DFT results

tetragonal Os₂Al₃ (I4/mmm, no. 139), freestanding 0.75-nm-diameter nanowire oriented along the [100] direction, wire stoichiometry Al₆Os₄, 10 atoms in the 1D unit cell; r²SCAN (remark: magnetic here, unlike the bulk, perhaps spuriously); mean change in bond length on relaxing from the ideal cut: -1.9 %; largest distance between nuclei across the wire: 6.5 Å
cubic hafnium(III) nitride (Fm3̄m, no. 225), freestanding 0.62-nm-diameter nanowire oriented along the [100] direction, wire stoichiometry Hf₆N₆, 12 atoms in the 1D unit cell; r²SCAN; mean change in bond length on relaxing from the ideal cut: -1.7 %; largest distance between nuclei across the wire: 4.9 Å
cubic Mo₃Al (Pm3̄n, no. 223), freestanding 0.97-nm-diameter nanowire oriented along the [100] direction, wire stoichiometry Al₆Mo₁₈, 24 atoms in the 1D unit cell; r²SCAN (remark: magnetic here, unlike the bulk, perhaps spuriously); mean change in bond length on relaxing from the ideal cut: -1.9 %; largest distance between nuclei across the wire: 8.7 Å
orthorhombic Cu₃Al (Pmmn, no. 59), freestanding 0.77-nm-diameter nanowire oriented along the [010] direction, with a the shorter of a and b, 20 atoms per period, composition Al₅Cu₁₅; r²SCAN; mean change in bond length on relaxing from the ideal cut: -1.5 %; largest distance between nuclei across the wire: 7.0 Å